| Crystal | Space group | Method | Remark | Bulk modulus K [GPa] |
|---|---|---|---|---|
| AlPS2Se2 | P1 | PET-OMAD-S (machine-learned potential) | - | 22 |
| Ru3CdAl4 | No. 47 | GGA-PBEsol | - | 178 |
| Al5PAs3Sb | No. 160 | GGA-PBEsol | - | 70 |
| TaW2Mo5 | No. 139 | EAM (force field) | - | 277 |
| Mg2Sc6N | No. 225 | MACE-MPA-0 (machine-learned potential) | - | 64 |
| Ca3PBr3 | No. 221 | PET-MAD-S 1.6 (machine-learned potential) | - | 38 |
| V8Ir | No. 139 | MACE-MPA-0 (machine-learned potential) | - | 212 |
| K2CdBr2Cl2 | C2/m | PET-OMAD-S (machine-learned potential) | - | 18 |
| TiTaNi2Al4 | No. 25 | HSE | - | 144 |
| Mg2Cd3Se2S3 | No. 8 | GGA-PBEsol | - | 55 |
| Zr5Zn | No. 123 | MACE-MPA-0 (machine-learned potential) | - | 91 |
| Mo2IrRu5Al4 | No. 139 | PET-OMAD-S (machine-learned potential) | - | 237 |
| TiRuIrGa | No. 216 | r²SCAN | - | 249 |
| BaIn2PbCl6 | R3 | HSE | - | 13 |
| WPt5 | R32 | EAM (force field) | - | 229 |
| SrMg2Zn2 | No. 139 | PET-MAD-S 1.6 (machine-learned potential) | - | 37 |
| RuIrNiAl3 | No. 99 | GGA-PBEsol | - | 211 |
| ZnCd3Se2Te2 | No. 38 | PET-MAD-S 1.6 (machine-learned potential) | - | 44 |
| CuAuMg6Zn4 | Imm2 | SevenNet-0 (machine-learned potential) | - | 52 |
| Ni2AgAl3 | No. 123 | PET-OMat-S (machine-learned potential) | - | 131 |
| NiW3B4 | No. 8 | GGA-PBEsol | - | 308 |
| Sc4HfZrN4 | No. 12 | GGA-PBEsol | - | 166 |
| K6O2Se | No. 162 | SevenNet-l3i5 (machine-learned potential) | - | 24 |
| PbSnSSe | No. 166 | GGA-PBEsol | - | 57 |
| GdYMn2Fe2Si4 | No. 21 | SevenNet-l3i5 (machine-learned potential) | - | 129 |
| Nb4GaC2P | P-6m2 | PET-MAD-S 1.6 (machine-learned potential) | - | 189 |
| AgIn2PS2 | No. 119 | MACE-MPA-0 (machine-learned potential) | - | 55 |
| ScY2AlN4 | No. 10 | GGA-PBEsol | - | 189 |
| Ba2Cu2In | No. 71 | PET-OMat-S (machine-learned potential) | doubtful: it relaxed to a cell whose proportions differ from the given one's by over 8% | 27 |
| InGa4P5 | No. 160 | PET-MAD-S 1.6+D3(BJ) (machine-learned potential) | - | 78 |
| Mg3HgRhNi | No. 5 | GGA-PBEsol | - | 67 |
| Mo2Al3 | No. 12 | SevenNet-l3i5 (machine-learned potential) | doubtful: it relaxed to a cell whose proportions differ from the given one's by over 8% | 131 |